Simulation summary

trigonal WNb<sub>2</sub>AlC<sub>2</sub> (space group P3m1) by DFT-PBEsol (remark: without LO-TO splitting) => highest optical phonon frequency at Γ 692 1/cm
tetragonal SnGe<sub>3</sub>Si<sub>6</sub> (space group I-4m2), -3% uniaxial strain along [110] by DFT-r2SCAN (remark: without LO-TO splitting) => highest optical phonon frequency at Γ 480 1/cm